r2SCAN predicts that the (101) surface of CaTi2Ir3 (space group P4/mmm) (8.7 Å film) has an average DOS within approximately ±0.2 eV of the Fermi level of 0.539 states/eV per atom.